{"compound": "monoclinic NbSn₂PtSe₈", "space_group": "P2/m", "system": "lattice fixed to that of NbSn₂PtS₈", "method": "HSE06+D3(BJ)", "density of states within about 0.4 eV of the Fermi energy [states/eV per atom]": 0.237}